First-principles data

With LAK on r2SCAN geometries, we obtain for an O atom (bonded to 3 In and 1 Zn; 3.28 Å from the defect) at an O vacancy (charge +2; the missing O was bonded to 2 Ga and 3 Zn; nearest metals Zn at 2.1 Å, Ga at 2.2 Å, Zn at 2.4 Å, Zn at 2.4 Å and Ga at 2.8 Å) in low-density a-InGaZnO₄ (ρ = 5.53 g/cm³) (remark: such values missed their lab check; a learned potential made the glass; includes a lasting rearrangement of the glass) a ¹⁷O quadrupolar coupling constant C_Q of 1.49 MHz.